1. D022 TiAl3 (I4/mmm, tetragonal), Mo_Al (site 2 of 2), 1 in every 27 substituted: optPBE-vdW (remark: doubtful: it includes the strain energy of another functional's geometry) ΔE_sub 1.28 eV
2. cubic MgPtAs (F-43m, cubic), (1 1 0) surface plane, 8.6-Å-thick slab: vdW-DF-cx mean density of states in a window of roughly ±0.2 eV centred on EF 0.382 states/eV per atom
3. Mg2TaN3, (100) film, about 10 Å thick ({11-20} on the underlying hexagonal axes), with Ca for the outermost Mg: DFT-r2SCAN calculated band gap 2.14 eV
4. Rh4Pd (Immm): DFT-HSE06 (remark: doubtful: it includes the strain energy of another functional's geometry) formation energy per atom 0.06 eV atom⁻¹
5. triclinic CuV2O6 (P-1, triclinic): PBEsol+DMFT calculated band gap 1.98 eV
6. TaRu5Si4 (P4/mmm), (110) surface, 8.2 Å film: DFT-r2SCAN specific surface energy 2.12 J/m^2
7. BaAgO2 (Cmmm): DFT-r2SCAN mean density of states in a window of roughly ±0.4 eV centred on EF 0.172 states/eV per atom, VRH shear modulus G 50.45 GPa, Young's modulus (Voigt–Reuss–Hill average) 128.7 GPa, Poisson's ratio from the Hill-averaged bulk and shear moduli 0.276, longitudinal acoustic velocity (polycrystalline average) 4.867 km s⁻¹, isotropic aggregate VS 2.709 km s⁻¹
8. rhombohedral ordered In0.5Ga0.5O (R-3m, rhombohedral), (11-20) surface plane, 6.0-Å-thick slab: HISS calculated band gap 0.22 eV
9. trigonal Na6OTe2 (P-3m1, trigonal), (10-10) surface plane, 5.9-Å-thick slab: DFT-PBEsol VBM depth below vacuum 4.52 eV
10. CoRhAs2 (P21/m), (010) surface, 3.5 Å film: DFT-PBEsol (remark: doubtful) mean density of states in a window of roughly ±0.2 eV centred on EF 0.618 states/eV per atom
11. rhombohedral Y4C2Te (R-3m, rhombohedral), (11-20) surface plane, 7.4-Å-thick slab: DFT-PBEsol mean density of states in a window of roughly ±0.2 eV centred on EF 0.326 states/eV per atom
12. Hf2Sn2PtSe10, As substituting for Se (site 3 of 10) in a sheet, 10% As: vdW-DF-C09 E_vac − EF 5.74 eV
13. 6R-TaS2 (R3m, rhombohedral), Si_S (site 3 of 4), 1 in every 16 substituted: PET-OMAD-S (machine-learned potential) (remark: doubtful: it includes the strain energy of another functional's geometry) ΔE_sub 3.35 eV
14. orthorhombic BaAu2SnS4 (I222, orthorhombic), (0 1 0) surface plane, 11.5-Å-thick slab: PBEsol+D3(BJ) VBM depth below vacuum 6.00 eV
15. monoclinic Ti2VC2 (C2/m, monoclinic), neutral Va_C (next to 5 Ti and 1 V), relative to the pure elements, supercell of 30 atoms: DFT-r2SCAN E_form 2.26 eV
16. rhombohedral Sr2AsI (R-3m, rhombohedral), (11-20) surface plane, 4.6-Å-thick slab: DFT-HSE06 calculated minimum direct energy gap 1.864 eV